Within TASK, Sb at the P position (Sb_P) (site 3 of 3) in AgCa₂Cu₃P₄ [P-4m2] (x_Sb = 25%) (remark: doubtful) is found to have an index of refraction n for 589 nm light of 1.765. Au₄W [I4/m] was studied in GGA-PBEsol (remark: doubtful: two programs disagree under PBEsol), where its index of refraction n for 589 nm light equals 3.779, its index of refraction n for 193 nm light equals 1.387 and its optical extinction coefficient at a wavelength of 193 nm equals 2.102. Within r²SCAN, ZnO (zinc oxide) is found to have an index of refraction n for 589 nm light of 1.975, an index of refraction n for 193 nm light of 2.069 and an optical extinction coefficient at a wavelength of 193 nm of 0.415. In experiments on it, the refractive index is 2 (zincite). Within r²SCAN, CaSb [P6₃/mmc] (remark: doubtful) is found to have an index of refraction n for 589 nm light of 2.244 and an optical extinction coefficient at a wavelength of 589 nm of 0.733. Within GGA-PBEsol, GaMn₂V [Fm-3m] (remark: doubtful: two programs disagree under PBEsol) is found to have an index of refraction n for 589 nm light of 5.459, an optical extinction coefficient at a wavelength of 589 nm of 4.010 and an optical extinction coefficient at a wavelength of 193 nm of 2.067. Within GGA-PBEsol, Mo₂NbPt₈V [Fmmm] (remark: doubtful: two programs disagree under PBEsol) is found to have an index of refraction n for 589 nm light of 4.988 and an optical extinction coefficient at a wavelength of 589 nm of 4.159. O₈TiZr₃ [Pm] was studied in GGA-PBEsol (remark: doubtful: two programs disagree under PBEsol), where its index of refraction n for 589 nm light equals 2.314. Within r²SCAN, InMnMoO₆Sc [R3] is found to have an index of refraction n for 589 nm light of 2.074, an index of refraction n for 193 nm light of 2.471 and an optical extinction coefficient at a wavelength of 193 nm of 1.062. Within r²SCAN, the neutral Ga self-interstitial (Gaᵢ) in GaHf₂In₄ [P4/mbm] (28 atoms/cell) (remark: doubtful) is found to have an index of refraction n for 589 nm light of 3.783. Within GGA-PBEsol, SrRuO₃ (SRO) [Imma] is found to have an index of refraction n for 589 nm light of 1.830, an index of refraction n for 193 nm light of 1.897 and an optical extinction coefficient at a wavelength of 193 nm of 1.170.